DFT results

Crystal  Space group  System  Method  Remark  Result
gas-phase dissociative electron attachment e⁻ + GaH2(hmds) → GaH(hmds) + H⁻  -  hmds: bis(trimethylsilyl)amido  r2SCAN-D4//ωB97X-D3(BJ)  not checked against measurements  thermochemical onset at 0 K 2.57 eV
gallium zinc oxide (amorphous, 2 Ga per 1 Zn)  -  O atom (bonded to 3 Ga; 3.71 Å from the defect) at interstitial H (charge +1; as a hydroxyl; nearest metals Ga at 2.3 Å, Ga at 2.5 Å, Ga at 2.5 Å, Ga at 2.7 Å and Zn at 2.8 Å)  r²SCAN  such values missed their lab check; a learned potential made the glass; includes a lasting rearrangement of the glass  ¹⁷O quadrupolar coupling constant C_Q 5.27 MHz; EFG asymmetry parameter η 0.49
cubic Co  Fm-3m  Ar at an interstitial site, FM, alternative low-energy site, kick-out configuration with Ar on an Co site and the displaced Co pushed out, Ar with 13 Co neighbours, host Co off their lattice positions, 0.08 Å from the closest ideal Co site  RPBE  rough, from a coarse k-mesh  relaxation volume ΔV_rel 31.3 Å^3
Al vacancy near the interface of pseudomorphic Al0.25Ga0.75N on GaN(0001)  -  GaN (000-1) N-face against Al0.25Ga0.75N, interface 2, 6.1 Å into Al0.25Ga0.75N, site bonded to 4 N  HISS  one site in one model; a metastable level in HSE06; the defect moves or rebonds away from this site; a broken-symmetry spin state; the same calculation in HSE06 missed its lab check  energy of the +2/+1 transition level relative to the valence-band edge of GaN 0.31 eV